{"compound": "La2FeAl", "space_group": "Cm", "method": "DFT (r2SCAN)", "Curie-Weiss temperature θ_CW [K]": 276}
{"compound": "A-site-ordered spinel Cr4FeLiO8", "method": "DFT (r2SCAN)", "Curie-Weiss temperature θ_CW [K]": -605}